Simulation summary

According to PET-MAD, anharmonic (SCPH), on a structure that the potential relaxed and DFT didn't, Ba$_3$ZnON$_2$ in #123 (temperature: 600) has a minimum static SCPH frequency in the supercell at 600 K with a machine-learning interatomic potential of 22 cm^-1, a lowest static phonon frequency among unit-cell-doubling modes at 600 K from SCPH using a machine-learning interatomic potential of 22 cm^-1, a static ω(Γ) of the lowest optical branch at T = 600 K (SCPH, MLIP) of 57 cm^-1, a degree of anharmonicity at 600 K with zero-point vibrations included (SCPH, ML potential) of 0.357, a volume at 600 K from SCPH with a machine-learned potential of 22.49 Å3/atom and a MLIP-based SCPH lattice vibrational free energy at 600 K of -156.2 meV per atom.